First-principles data

Formula  Space group  Case  experiment  Theory  Remark  WF [eV]
BaTl2  P63/mmc, hexagonal  (10-10) surface, film 13.6 angstroms in thickness  -  LDA  -  3.9
RuNiGe2  Pmn21  (100) surface, 9.4 Å film  -  PBE  -  4.6
AlPb  C2/m, monoclinic  (100) surface, film 10.6 angstroms in thickness  -  PBE  -  3.9
SiC  R-3m  (11-20) surface, 4.6 Å film  SiC (phase not stated): work function = 4.4 eV  PBEsol  -  4.4
CoNiSi2  Pmn21, orthorhombic  (010) surface, film 15.6 angstroms in thickness  -  r2SCAN  -  5.0
white tin (tin)  -  (100) surface, film 8.7 angstroms in thickness  work function = 4.4 eV ((100) face)  PBE+SOC  -  4.1
TaVRu2  P4/mmm  (110) surface, 8.3 Å film  -  r2SCAN  -  4.8
SnBiSbTe4  -  neutral Sb vacancy (V_Sb) in a sheet, 28-atom supercell  -  PBEsol  doubtful  5.4
WMo3N2  Imm2, orthorhombic  (100) surface, film 6.3 angstroms in thickness  -  PBEsol  -  4.1
AuCu3-type YSn3  Pm-3m, cubic  (111) surface, film 10.7 angstroms in thickness  -  LDA  -  4.3
Nb2CS2  -  nanosheet  -  rev-vdW-DF2  -  5.8
Ta2V  Fmmm, orthorhombic  (001) surface, film 13.3 angstroms in thickness  -  LDA  -  4.6
NiSi  Pmmn  (010) surface, 8.2 Å film  NiSi (Pnma): work function = 4.84 eV (approximate value)  PBEsol  -  4.9
MnFeNi2  Pmmm  (110) surface, 6.3 Å film  -  PBE  -  4.6
rock salt hafnium monocarbide  -  (001) surface, film 16.3 angstroms in thickness  HfC (Fm-3m): work function = 3.4 eV  PBE  -  4.1
Ni3Al2Sb2  Cm, monoclinic  (010) surface, film 9.8 angstroms in thickness  -  r2SCAN  -  4.7